Computed values

LAK + Landauer transport predicts that Ta at the [1-10]-tilt Σ3 (111) symmetric grain boundary in bcc Mo (substituting for Mo, 2.91 solute atoms per nm²) (remark: the same calculation in r2SCAN missed its lab check on pure metals' clean boundaries; the solute hardly binds there; the solute's site lies off the boundary plane; may not be converged) has an additional specific resistance due to the solute of 0.033 fΩ m², an ASR (area-specific resistance) of 0.840 fΩ m², an average reflection probability R of 49.4 % and a ballistic Landauer conductance per unit area of 0.5883 ×10¹⁵ S/m².